compound & system & functional & result \\
\hline
H/Si(001)-(2×1), H-covered everywhere but the reaction site & reaction Si3H8(g) → SiH(SiH3)2* + H* (dissociative adsorption) at the two atoms of one dimer (bare Ge and bare Ge), lateral cell area of 2.36 nm² & r2SCAN+rVV10 & r(Si-Ge), bond formed, in the product geometry 2.39 Å; r(H-Ge), bond formed, in the product geometry 1.54 Å \\
clean Ge(001)-(2×1) under +1.5% biaxial strain & reaction SiH2Cl2(g) → SiH2Cl* + Cl* (dissociative adsorption; the two halves go to facing atoms of two dimer rows) at whichever two nearby dimer atoms give the lowest path (bare Ge and bare Ge), lateral cell area of 2.64 nm² & r2SCAN+rVV10 & r(Si-Ge), bond formed, in the product geometry 2.38 Å; r(Cl-Ge), bond formed, in the product geometry 2.22 Å \\